At the HSE06 level, Ni_Ti in rutile titanium dioxide (P4_2/mnm, no. 136) (charge +2, spin 1, about Cs symmetry, nucleus: Ti with 6 O at 1.81 to 2.20 Å, 2.2 Å from the atom with the most spin) (remark: hardly checked against measurements for such a metal; a lower, rearranged state exists; the ground state is unsure) shows a ⁴⁷Ti Fermi contact term a_iso of 2.85 MHz and a ⁴⁷Ti anisotropic hyperfine coupling b (A∥ = a + 2b) of -0.05 MHz.